Q: What does GGA-PBEsol give for TiPtS4 [I4_1md]?
A: The atomic volume is 18.6 Å^3/atom.

Q: What does GGA-PBEsol give for Mn2PtAl3 [Pmmm] (spins up-down-up-down)?
A: The lattice parameter along the a axis is 3.232 Å, the cell length b is 2.834 Å, the cell length c is 8.513 Å, the ρ is 8.217 g/cc and the ⟨dNN⟩ is 2.559 Å.